First-principles data

| Crystal | Case | Method | Normal stress (at 0% strain) [GPa] | Normal stress (at 3% strain) [GPa] | Normal stress (at 6% strain) [GPa] | Normal stress (at 9% strain) [GPa] | Normal stress (at 12% strain) [GPa] | Normal stress (at 15% strain) [GPa] |
|---|---|---|---|---|---|---|---|---|
| Ag segregated to a substitutional site at the Σ5 (210)[001] STGB in fcc Cu | Ag at one atom per 0.14 nm² of GB, loading along the GB normal at 0 K, no Poisson relaxation, 30-site bicrystal cell, narrowest dimension 3.6 Å, GB separation 12 Å, strain from clean bicrystal length L$_{0}$, σ > 0 in tension | PBEsol | -5.0 | 1.0 | 6.2 | 10.3 | 13.5 | 16.0 |